AlHf3N2 (P63/mmc) by r²SCAN -> volume 14.2 Å³ per atom